## Cu2VSe3S (Cm)
r2SCAN+D3(BJ) results
mean bond length at the S site for 3-fold coordination: 2.216 Å
mean bond length at the Se site for 3-fold coordination: 2.355 Å

## W3SeS5 (Cm)
r2SCAN+D3(BJ) results
mean bond length at the S site for 3-fold coordination: 2.405 Å
mean bond length at the Se site for 3-fold coordination: 2.529 Å

## Sn2PtSe4S2 (C2/m)
HSE06+D3 results
mean bond length at the S site for 3-fold coordination: 2.458 Å
mean bond length at the Se site for 3-fold coordination: 2.646 Å

## SnZrHf2Se3S5 (P1)
r2SCAN+rVV10 results
mean bond length at the S site for 3-fold coordination: 2.563 Å

## SnZrHf2S8 (C2/m)
r2SCAN+rVV10 results
mean bond length at the S site for 3-fold coordination: 2.558 Å

## ordered Zr0.5Ti0.5Te0.25SeS0.75 (Pm)
r2SCAN+D3(BJ) results
mean bond length at the S site for 3-fold coordination: 2.501 Å
mean bond length at the Te site for 3-fold coordination: 2.821 Å

## ordered Mo0.75W0.25Se1.5S0.5 (Cm)
r2SCAN+D3(BJ) results
mean bond length at the S site for 3-fold coordination: 2.407 Å
mean bond length at the Se site for 3-fold coordination: 2.524 Å

## HfPt2Se4TeS (P1)
rev-vdW-DF2 results
mean bond length at the S site for 3-fold coordination: 2.470 Å

## PtSnTe2S2 (P-1)
rev-vdW-DF2 results
mean bond length at the S site for 3-fold coordination: 2.543 Å

## K2MgZrSe3S (Pm)
r²SCAN results
mean bond length at the S site for 3-fold coordination: 2.665 Å
mean bond length at the Se site for 3-fold coordination: 2.732 Å

## Mo3PtSe2S2Te4 (Cm)
r²SCAN results
mean bond length at the S site for 3-fold coordination: 2.395 Å
mean bond length at the Se site for 3-fold coordination: 2.496 Å

## Cd3PbS4 (Cm)
r²SCAN results
mean bond length at the S site for 3-fold coordination: 2.578 Å

## ordered HfSe0.25S0.75Te (Cm)
r2SCAN+D3(BJ) results
mean bond length at the S site for 3-fold coordination: 2.545 Å
mean bond length at the Se site for 3-fold coordination: 2.672 Å

## Sn2NbS4Se2 (C2/m)
r2SCAN+D3(BJ) results
mean bond length at the S site for 3-fold coordination: 2.557 Å

## PdPt5S12 (C2/m)
r2SCAN+D3(BJ) results
mean bond length at the S site for 3-fold coordination: 2.385 Å

## HgCu2SiSeSTe2 (Cm)
HSE results
mean bond length at the S site for 3-fold coordination: 2.251 Å
mean bond length at the Se site for 3-fold coordination: 2.446 Å

## Hf2TiSnTe2S6 (Pm)
r2SCAN+D3(BJ) results
mean bond length at the S site for 3-fold coordination: 2.527 Å
mean bond length at the Te site for 3-fold coordination: 2.865 Å

## ordered HfTe1.25S0.75 (Cm)
r2SCAN+D3(BJ) results
mean bond length at the S site for 3-fold coordination: 2.553 Å
mean bond length at the Te site for 3-fold coordination: 2.876 Å

## ordered Na0.5Li0.5VSe1.25S0.75 (Cm)
HSE results
mean bond length at the S site for 3-fold coordination: 2.384 Å
mean bond length at the Se site for 3-fold coordination: 2.475 Å

## NbSn2Se5S (Cm)
r2SCAN+D3(BJ) results
mean bond length at the S site for 3-fold coordination: 2.549 Å
mean bond length at the Se site for 3-fold coordination: 2.689 Å

## Al3In3SeSTe4 (Cm)
HSE06+D3 results
mean bond length at the S site for 3-fold coordination: 2.452 Å
mean bond length at the Se site for 3-fold coordination: 2.558 Å